Simulation summary

1. BaCu3Ga2 [Cmcm, #63]: DFT-r2SCAN absorption of a small sphere in water (400 to 700 nm) 18 μm²/μm³, absorption of a small sphere in water (700 to 1350 nm) 5.4 μm²/μm³
2. La5Cu4AuAl15 [I4mm, #107]: DFT-r2SCAN electrons per atom (filled shells, La 5d) 2.4, band centre from the Fermi level (filled shells, La 5d) -2.09 eV, electrons per atom (filled shells, La 4f) 0.1, band centre from the Fermi level (filled shells, La 4f) -1.64 eV, electrons per atom (filled shells, Cu 3d) 9.7, band centre from the Fermi level (filled shells, Cu 3d) -3.57 eV
3. Y2Mo3O12 [Pba2, #32]: r²SCAN + spin-orbit coupling valence spin splitting 4 meV, conduction spin splitting 0.00 meV
4. BiMgSc2O6 [R3, #146]: DFT-r2SCAN shear modulus 70.5 GPa, Young's modulus 183 GPa, Poisson ratio 0.30, density 5.68 g/cm³, hydrostatic bulk modulus 149 GPa, universal anisotropy index 0.10